With r2SCAN+rVV10, we obtain for Ga2Te3 (I4_1md, no. 109) a highest phonon frequency of 261 cm-1, a highest longitudinal phonon frequency at gamma of 261 cm-1, a mean phonon frequency of 126 cm-1, a Debye temperature of the mean phonon frequency of 241 K, a widest phonon gap of 13 cm-1 and a zero point energy of 23.3 meV/atom. When Ga2Te3 (zinc-blende, F-43m) is measured, the Debye temperature is 245 K (polycrystal, from elastic constants, sound velocities).
With r²SCAN, we obtain for RbGaH2 (Pnma) a rms displacement at 298 K (H, a) of 0.203 Å, a rms displacement at 298 K (H, b) of 0.207 Å and a rms displacement at 298 K (H, c) of 0.197 Å.
Calculations on electrons in LiNiH3 (Pm-3m) with HSE06 + SOC yield a Seebeck coefficient at 300 K (doping 1e+18 per cm³) of -4 μV/K, a Seebeck coefficient at 300 K (doping 1e+19 per cm³) of -4 μV/K, a Seebeck coefficient at 300 K (doping 1e+20 per cm³) of -3 μV/K and a Seebeck coefficient at 300 K (doping 1e+21 per cm³) of 1 μV/K.
Calculations on electrons in BaMo2O4(PO4)2 (P21/c) with r2SCAN + SOC (remark: The electrons are so heavy that they may hop rather than move in bands, which the calculation assumes) yield a highest power factor over relaxation time (300 K) of 10 ×10¹⁰ W/(m K² s), a highest power factor over relaxation time (600 K) of 13 ×10¹⁰ W/(m K² s) and a highest power factor over relaxation time (900 K) of 13 ×10¹⁰ W/(m K² s).
Calculations on InAgGeSe4 (I-4, no. 82) with r2SCAN+rVV10 and r2SCAN (remark: signs depend on the cell's orientation) yield a piezoelectric strain coefficient (d14) of -8.2 pC/N, a piezoelectric strain coefficient (d15) of -1.3 pC/N, a piezoelectric strain coefficient (d31) of 4.0 pC/N and a piezoelectric strain coefficient (d36) of -18.1 pC/N.
With r²SCAN, we obtain for AlCu2S3 (Imm2, no. 44) a resistivity at 300 K (a) of 25 μΩ cm, a resistivity at 300 K (b) of 58 μΩ cm and a resistivity at 300 K (c) of 49 μΩ cm.
With r2SCAN+rVV10, we obtain for MgBa2Se3 (Pnma, no. 62) (at a temperature of 300 K) a lattice thermal conductivity within one 100 nm grain (a) of 1.2 W/(m K), a lattice thermal conductivity within one 100 nm grain (b) of 2.0 W/(m K) and a lattice thermal conductivity within one 100 nm grain (c) of 0.91 W/(m K).
Calculations on SnZr2Ca3N6 (C2/m, no. 12) with r²SCAN yield a mean longitudinal polar phonon of 71 meV.